Simulation summary

PBEsol predicts that HfMoN₂ (P3m1) has a formation energy of -1.04 eV/atom.
PET-OMat-S (machine-learned potential) predicts that TaRuN₂ (P6̄m2) has a formation energy of -0.15 eV/atom.